DFT results

We ran HSE06-D3(BJ)//r2SCAN+rVV10 on the etch step (*O)3SiF + HF(g) + H2O(g) → (*O)2SiF2 + *OH + H2O(g) (HF breaking the Si-O back bond, with H2O as the proton's relay) on amorphous SiO$_2$ slab carrying 4.1 F atoms per nm² of surface (at the Si that starts bonded to F at 1.56, O at 1.61, O at 1.62 and O at 1.64 Å, whose 1.64 Å bond breaks, 1.45 nm² cell) (remark: one edge is a state of the slab's back; one patch of a glass that a learned potential made; one site of one small amorphous model; the surface is metastable, as it has a lower form) and found that its slab LUMO energy vs. vacuum after reaction, with any gas-phase product removed is -2.21 eV.
When W/Cu(111) (single adatom, 1.5% biaxial tensile strain) is calculated with r2SCAN+rVV10, the shortest distance to an Cu atom at the most stable adsorption site is 2.49 Å, the z$_{ad}$ − z$_{top}$(clean) at the lowest-energy site is 1.94 Å, the net Bader charge at the lowest-energy adsorption site is 0.26 e and the Hirshfeld spin moment (absolute value) of the adsorbed atom at its global-minimum adsorption site is 3.75 Bohr magnetons.